Calculated properties

amorphous phase of In-Ga-Zn-O with 3:2:1 cation stoichiometry, O atom (bonded to 3 In; 3.54 Å from the defect) at interstitial H (charge -1; as H on metal; nearest metals Ga at 1.6 Å, Ga at 2.9 Å, In at 3.0 Å, Zn at 3.5 Å and Ga at 3.5 Å)
functional: DFT (r2SCAN)
remark: such values missed their lab check; a learned potential made the glass; usually not the lowest form at this charge
¹⁷O quadrupolar coupling constant C_Q: 5.46 MHz
EFG asymmetry parameter η: 0.13

amorphous phase of In-Ga-Zn-O with 4:1:1 cation stoichiometry, O atom (neighbours In at 2.19 Å (which has 6 O), In at 2.21 Å (4 O), In at 2.23 Å (6 O), In at 2.23 Å (6 O); 2.85 Å from the defect) at interstitial H (charge -1; as H on metal; nearest metals In at 1.8 Å, In at 3.1 Å, In at 3.4 Å, In at 3.5 Å and In at 3.5 Å)
functional: DFT (r2SCAN)
remark: such values missed their lab check; a learned potential made the glass; usually not the lowest form at this charge
¹⁷O quadrupolar coupling constant C_Q: 1.72 MHz
EFG asymmetry parameter η: 0.48

hafnon (hafnium(IV) silicate), silicon–boron defect pair (Si_Hf–B_Si), in its lowest form at each charge
functional: DFT (r2SCAN)
remark: not checked against measurements
relaxation volume for q = -1, EF at the VBM: -14.3 Å^3
relaxation volume in charge state -1 with the Fermi level at the conduction band minimum: -18.3 Å^3
gradient of formation energy against tensile biaxial strain, (001) plane, charge -1, p-type limit (EF at VBM): 406 meV/%
strain derivative of the defect formation energy for uniaxial stress along [100] (tensile strain positive), charge state -1, EF at the VBM, minimum over defect orientations: 142 meV/%
maximum strain derivative of the defect formation energy over orientations, uniaxial tension along [100], charge state -1, Fermi level at the VBM: 243 meV/%

single Re atom on freestanding 1H-phase WSe2 monolayer with both Se atoms removed from each of two neighbouring columns
functional: r2SCAN+rVV10
remark: this method missed its lab check
saddle-point energy for passing through, measured from the free-atom limit: -5.10 eV
formation energy of the pass-through transition state, referenced to bulk Re: 2.86 eV
energy at the top of the pass-through path measured from the adatom state on the pristine monolayer: -4.28 eV

amorphous SiO2 surface carrying 4.1 × 10¹⁴ OH/cm², band of the Si-O stretch of OH bonded to Si (mixed with the motion of the slab's own bonds; the lower in wavenumber of 2 such; one mode per cell) at the reacting site before the step O-H* + (O)2Hf(C5H5)(NMe2)* → (O)3Hf(C5H5)* + HNMe2 (earlier: HfCp(NMe2)3 binds at O-H and loses NMe2 as HNMe2, then the grafted group loses NMe2 as HNMe2 to another O-H), 1.5 nm² cell
functional: r2SCAN+rVV10
remark: one small patch, and a learned potential made the glass
average length of the bonds undergoing the stretching vibration: 1.625 Å
bond-parallel Cartesian force constant k∥ between the two bonded atoms: 26.9 eV/Å²
proportion of the band due to the named motion: 67 %

cubic Y2O3 (Ia-3), N on O's site next to a vacancy of Y, charge +1, spin 1/2, on the Y site with 6 O at a mean 2.28 Å, about C1 symmetry, nucleus: O with 4 Y at 2.27 to 2.33 Å, 3.84 Å from the atom with the most spin, mean of 2 alike
functional: hybrid DFT (HSE06)
¹⁷O isotropic hyperfine coupling constant: -1.73 MHz
anisotropic ¹⁷O hyperfine coupling constant b (A∥ = a + 2b): -1.06 MHz
oxygen-17 quadrupole coupling constant (QCC): -0.81 MHz
EFG asymmetry parameter η: 0.78
spin density integrated over the atom's Voronoi cell: 0.006 electrons
site-projected net spin of p character (PAW sphere): 0.004 electrons

PSG with a 1:8 P:Si atomic ratio (modeled as Si32P4O74), reaction P=O + H2 → P(H)-OH of one molecule with one P=O bond, at one 1.45 Å bond picked for a low transition state, with the attacked P bonded to 4 O, and the double bond's O to 1 P
functional: transition-state theory on r2SCAN+rVV10
remark: not checked against measurements; the glass is a bond-switching model; other bonds change too; the highest of 2 saddles; a higher saddle may lie on the way; no tunnelling or back reaction
log10 of the attempt frequency in s⁻¹ at 25 °C, including the zero-point energy factor: 11.3
log10 of the first-order rate constant in s⁻¹ at 400 °C for a molecule adjacent to the bond: 0.1
log10 of the rate in s⁻¹, normalized per bond, at the equilibrium gas loading for 1 bar and 400 °C: -7.2
log10 of the attempt frequency in s⁻¹ at 400 °C, including the zero-point energy factor: 11.4
log10 of the first-order rate constant in s⁻¹ at 900 °C for a molecule adjacent to the bond: 4.8
log10 of the rate in s⁻¹, normalized per bond, at the equilibrium gas loading for 1 bar and 900 °C: -1.6

non-crystalline In-Ga oxide of metal composition In:Ga = 2:1, O atom (bonded to 1 In and 2 Ga; to 2 In and 2 Ga without the defect; 3.51 Å from the defect) at interstitial H (charge -1; as a hydroxyl; nearest metals Ga at 2.5 Å, In at 2.5 Å, In at 2.9 Å, In at 2.9 Å and Ga at 2.9 Å)
functional: DFT (r2SCAN)
remark: such values missed their lab check; a learned potential made the glass; metals trap two of the electrons, and in HSE06 such forms are almost never as stable as charge +1; includes a lasting rearrangement of the glass
¹⁷O quadrupolar coupling constant C_Q: 5.04 MHz
EFG asymmetry parameter η: 0.40

orthorhombic Hf0.5Zr0.5O2 sandwiched between two TiN(111) electrodes with 5.6 extra O/nm², N atom (bonded to 5 Ti at 1.98 to 2.12 Å; 2.2 Å from the defect's centre; 1.0 Å into the electrode from the electrode's outer plane that the polarization points towards) at a Ti vacancy (2.3 Å into the electrode from the electrode's outer plane that the polarization points towards) in a stack
functional: PBEsol ΔSCF on r2SCAN geometries
remark: atoms' shifts narrowly missed their lab check; one small model of the interface; the oxide has a head-to-head domain wall
N 1s CEBE (zero at EF, scale calibrated to one measured line): 397.25 eV
N 1s CLS vs. the average BE in the defect-free electrode interior: 0.02 eV
N 1s core-level shift in the initial-state approximation, relative to the average for atoms inside the electrode in the absence of the defect: -0.07 eV
ΔEB(N 1s), final-state component, with zero at the mean line inside the electrode of the defect-free stack: 0.09 eV

S-modified Ru(0001) (1.3 S nm⁻² added to the bare surface), recoil ejection of S from the surface, kick along the outward normal to the S atom, which has 3 S-Ru bonds to the surface and is outermost, 0.76 nm² cell at 0 K, one trajectory after a recoil of 6.482 eV
functional: r2SCAN molecular dynamics
outward normal displacement of S at t = 8.76 fs: 0.53 Å
outward normal displacement of S at t = 19.39 fs: 1.06 Å
outward normal displacement of S at t = 33.94 fs: 1.58 Å
outward normal displacement of S at t = 51.18 fs: 2.01 Å
outward normal displacement of S at t = 80.8 fs: 2.54 Å

gaseous Sn(allyl), name: (allyl)tin
functional: G0W0@ωB97X-D3(BJ)//ωB97X-D3(BJ)
remark: not checked against measurements
binding energy of occupied level 7, counted from the highest, with levels of like energy grouped: 14.1 eV
binding energy of occupied level 8, counted from the highest, with levels of like energy grouped: 14.5 eV
binding energy of occupied level 9, counted from the highest, with levels of like energy grouped: 15.0 eV
binding energy of occupied level 10, counted from the highest, with levels of like energy grouped: 16.5 eV
binding energy of occupied level 11, counted from the highest, with levels of like energy grouped: 18.8 eV
binding energy of occupied level 12, counted from the highest, with levels of like energy grouped: 21.9 eV

orthorhombic IrSi (iridium monosilicide) (Pnma), niobium incorporated on the silicon sublattice
functional: optB86b-vdW on r2SCAN geometries
remark: not checked against measurements
solution energy of Nb relative to bulk Nb and bulk Si: 1.33 eV